DFT results

CsBaF₃ in R3c, no. 161; r2SCAN0; magnetic moment: 0.0 μB/atom
PtSnBr₆ in P1, no. 1; rev-vdW-DF2; magnetic moment: 0.0 μB/atom
Ba₃Bi₂ in P3̄m1, no. 164; r²SCAN; magnetic moment: 0.0 μB/atom
InTaO3 in Pm-3m; r2SCAN+rVV10; magnetic moment: 0.0 μB/atom
ZnGaBS₄ in P222, no. 16; r2SCANh; magnetic moment: 0.0 μB/atom
Ba2CoMoO6 in Fm-3m; GGA-PBE; magnetic moment: 0.0 μB/atom
D03 Fe₃Ga; r²SCAN; magnetic moment: 1.9 μB/atom
VO in Immm; PBE+U; magnetic moment: 0.0 μB/atom
ordered CoGe₀.₂₅Si₀.₇₅ in R3, no. 146; r²SCAN; magnetic moment: 0.0 μB/atom
BaAcScHfO₆ in I4̄, no. 82; r²SCAN; magnetic moment: 0.0 μB/atom
KAuBr₄ in P2₁/c, no. 14; r2SCAN+rVV10; magnetic moment: 0.0 μB/atom
SrGe₃Br₆ in Cc, no. 9; r2SCAN+rVV10; magnetic moment: 0.0 μB/atom
Tl3Fe2Cl9 in P-3m1; PBE+U; magnetic moment: 0.0 μB/atom
CaNi₅Si₃ in P4/mmm, no. 123; r²SCAN; magnetic moment: 0.0 μB/atom
SrCaV₂O₆ in Fm3̄m, no. 225; r²SCAN; magnetic moment: 0.0 μB/atom
Rh3IrAl4 in I4/mmm; r²SCAN; magnetic moment: 0.0 μB/atom
CaFeGeO5 in C2/c; r²SCAN; magnetic moment: 0.0 μB/atom
SrMgBi₂ in I4/mmm, no. 139; r2SCAN+rVV10; magnetic moment: 0.0 μB/atom
Ca₂MoCl₆ in Imma, no. 74; r2SCAN+U; magnetic moment: 0.0 μB/atom
RbCuMnS₂ in I4̄m2, no. 119; r²SCAN; magnetic moment: 0.0 μB/atom
Ba₂Al₆S₁₁ in P1, no. 1; r²SCAN; magnetic moment: 0.0 μB/atom
soda niter (sodium nitrate); GGA-PBE; magnetic moment: 0.0 μB/atom
Ho₅Tl₃ in P6₃/mcm, no. 193; GGA-PBE (remark: 4f moments left out); magnetic moment: 0.0 μB/atom
Rb₂HgCl₄ in I4/mmm, no. 139; r2SCAN+rVV10; magnetic moment: 0.0 μB/atom
K4Sr2SnAs4 in P63cm; r2SCAN+rVV10; magnetic moment: 0.0 μB/atom
CaRu₂SiAs in P4/mmm, no. 123; r2SCAN+rVV10; magnetic moment: 0.0 μB/atom
CuMnF₄ in I4/mcm, no. 140; r²SCAN; magnetic moment: 0.7 μB/atom
LaHfO₂N (lanthanum hafnium oxynitride) in P2₁2₁2₁, no. 19; HSE06+D3; magnetic moment: 0.0 μB/atom
ScPd6Cu in Fm-3m; r²SCAN; magnetic moment: 0.0 μB/atom
YIrAs in Pnma; r²SCAN; magnetic moment: 0.0 μB/atom
NaEuTa₂O₆ in Fm3̄m, no. 225; r²SCAN (remark: the magnetic order is undecided); magnetic moment: 0.7 μB/atom
SrPtIn in Pnma, no. 62; r²SCAN; magnetic moment: 0.0 μB/atom